With PET-OMAD-S (machine-learned potential), we obtain for ordered Ge0.75Si0.25O2 (space group C2/m) an average volume per atom of 9.0 Å³ per atom. Calculations on ordered Sn0.25Ge0.75 (space group P-4m2) with r2SCAN+rVV10 yield a Debye temperature from elastic wave velocities of 311.6 K. With DFT (LDA), we obtain for ordered LaI1.5Br1.5 (space group P-6) (under biaxial strain of -3% in the (11-20) plane) a CBM effective mass of 1.33 m_e. Calculations on TiTaAl6 (space group P4/mmm) with PET-OMat-S (machine-learned potential) yield a formation energy per atom of -0.36 eV atom⁻¹. Calculations on HfO6Pb2Sn (space group P4mm) with DFT-PBEsol yield an average volume per atom of 13.9 Å³ per atom. With AM05, we obtain for K2O2Sn (space group Immm) a formation energy per atom of -1.13 eV atom⁻¹. Calculations on a two-dimensional crystal of MoReSe4 with DFT-PBE yield a formation energy per atom of -0.40 eV atom⁻¹. Calculations on As2BIn2N (space group P3m1) with PET-MAD-S 1.6 (machine-learned potential) yield a C44 of 24.45 GPa. With DFT-PBEsol, we obtain for NiO (space group P42/mmc) a unit cell dimension a of 2.782 angstrom, a unit-cell parameter c of 4.961 angstrom, a density of 6.459 g/cm3 and an average distance from each atom to its closest neighbor of 1.864 angstrom. Measurements on NiO (halite, Fm-3m) find a density of 6.85 g/cm³ (calculated from molar volume). Calculations on Fe3Pt5 (space group Pm) with DFT-PBEsol yield a DOS near E_F (about ±0.2 eV) of 0.911 states/eV per atom, a DOS spin polarization near E_F of -28.12 % and a highest spin magnetic moment among all atomic sites of 2.957 μ_B. With DFT-PBEsol, we obtain for CHfNZr (space group P4/mmm) a bulk modulus B_0 of 261 GPa. With DFT-PBE, we obtain for ordered Cd0.8Zn0.2Te (space group Cm) (under biaxial strain of -1% in the (001) plane) a computed E_g of 0.84 eV. In experiments on Cd0.8Zn0.2Te (alloy, F-43m), the optical gap is 1.57 eV (300 K, transmission cut-on energy, optical transmission). Calculations on Sr2TiSnO6 (space group Fm-3m) with DFT-PBEsol (remark: doubtful: the result may have an error that comes from the set-up or the analysis) yield a CBM effective mass of 2.93 m_e. With HSE06@PBE, we obtain for AgI3Na2 (space group P-3m1) (+1.6% biaxial strain parallel to (0001), zero out-of-plane strain) a computed direct band gap of 3.530 eV. Calculations on Au3INTl (space group P3m1) (constrained to the CsAu3NI lattice) with DFT-PBEsol yield an average distance from each atom to its closest neighbor of 2.373 angstrom and an average distance from the Tl site to its 12 nearest neighbors of 3.555 angstrom. Calculations on KP4Sc3V (space group P-43m) (under biaxial strain of -1.2% in the (001) plane) with DFT (LDA) yield a DOS near E_F (about ±0.2 eV) of 1.115 states/eV per atom, a ΔE vs. the undeformed cell of 1.351 meV/atom and a mean in-plane stress σ_∥ (positive = tensile) of -0.706 GPa. Calculations on orthorhombic GeNi (space group Pnma) with DFT-PBE yield a DOS near E_F (about ±0.2 eV) of 0.297 states/eV per atom. With PET-OMat-S (machine-learned potential), we obtain for Ba2OS (space group R-3m) (under biaxial strain of -1% in the (0001) plane) a ΔE vs. the undeformed cell of 1.602 meV/atom and a mean in-plane stress σ_∥ (positive = tensile) of -0.946 GPa. Calculations on Zr2WMo3N6 (space group P3m1) (+1% biaxial strain in the (11-20) plane) with PET-OMat-S (machine-learned potential) yield an average volume per atom of 10.9 Å³ per atom. With WC, we obtain for ordered Mg0.2Cd0.4Zn0.4S (space group R3m) a computed E_g of 1.64 eV. With DFT (LDA), we obtain for ordered W0.5Mo0.5Se1.25Te0.75 (space group P3m1) (strained +3.6% in shear between [11-20] and [1-100]) (remark: doubtful: the gap is so narrow that the bands may be inverted) a m_h* (harmonic average over directions) of 1.176 m_e. Calculations on ordered W0.5Mo0.5O2 (space group Cm) (pressurized to 3 GPa) with PBE+D3(BJ) yield a maximum first-shell Mo–neighbour separation r_max of 2.054 angstrom and a ΔV/V of -4.195 %. With optB88-vdW, we obtain for Ti2Nb3CN4 (space group Immm) (+2.4% biaxial strain in the (010) plane) a DOS near E_F (about ±0.2 eV) of 0.426 states/eV per atom. Calculations on Ni4GeSi3 (space group Pm) (at 16 GPa) with DFT-PBE yield a unit cell dimension a of 5.116 angstrom, a unit cell dimension b of 3.299 angstrom, a unit-cell parameter c of 5.492 angstrom, a density of 7.017 g/cm3, an average distance from each atom to its closest neighbor of 2.257 angstrom and a shortest center-to-vertex distance in the Si coordination polyhedron of 2.239 angstrom.